Computed values

According to PW91, O_F (4-fold site) in ordered Mg0.5Cd0.5F2 in No. 65 (25% O-doped, +1.5% (010) epitaxial strain ({110} in tetragonal indexing)) has a calculated maximum bandgap in the neighbourhood of the Fermi energy of 2.303 eV and a calculated highest occupied to lowest unoccupied eigenvalue gap of 0.788 eV.
According to rev-vdW-DF2, Sn_Zr (site 1 of 2) in hafnium zirconium niobium nitride HfZr3Nb2N6 in No. 187 (x_Sn = 16.7%) has a D(E) averaged from about 0.4 eV below to about 0.4 eV above EF of 0.323 states/eV per atom.
At the PBE+D3(BJ) level, Sb4SeS3I4 in No. 6 shows a density of 5.519 g cm⁻³, an avg. NN distance rNN of 2.738 Å, an a-axis lattice constant of 8.485 Å, a lattice constant b of 4.069 Å, a lattice parameter c of 10.19 Å and an interaxial angle β in the conventional cell of 90.61 °.
At the PBE+D3(BJ) level, a 2D form of Bi2Te2Se in No. 160 (N = 2 layers) shows an avg. NN distance rNN of 3.022 Å, a vertical height h between the lowest and highest atoms of 17.34 Å and a mean spacing of neighbouring layers of 9.918 Å.
According to LDA, the titanium indium oxide Ti3InO6 in No. 146 has a net magnetic moment μ of 0.17 Bohr magnetons per atom.
At the PBEsol level, Hg5STe4 in Imm2 shows an a-axis lattice constant of 4.531 Å, a lattice constant b of 22.64 Å and a lattice parameter c of 6.353 Å.
At the GLLB-SC level, Sn2SiGeS4Se4 in C2 shows a hole effective mass (harmonic mean over directions) of 0.774 m0.
At the HSE06@PBE level, the (001) surface of GeSi2 in No. 12 (11.5 Å slab, dangling bonds saturated with H) shows a calculated Eg^dir of 1.764 eV.
According to LDA, the scandium titanium nitride ScTi3N4 in No. 65 has a D(E) averaged from about 0.4 eV below to about 0.4 eV above EF of 0.370 states/eV per atom.
According to PBE, Pb substituting for Cu in MgCuP in Pnma (1 in 8) has an energy of substitution of 3.27 eV.
At the PBEsol level, Te substituting for Sb in AlSb in Cmc21 (under +0.5% of biaxial strain in the (11-20) plane, 12.5% Te) shows an a-axis lattice constant of 4.359 Å, a lattice constant b of 7.570 Å, a lattice parameter c of 7.196 Å, a doped-site bond distance d_avg, averaged over the 4 nearest neighbours of 2.766 Å and an atomic volume change ΔΩ/Ω0 of 0.574 %.
According to WC, the (110) surface of ordered MnGa0.5Al0.5 in No. 47 (film 13.0 angstroms in thickness) has a largest atomic spin magnetic moment of 2.865 Bohr magnetons.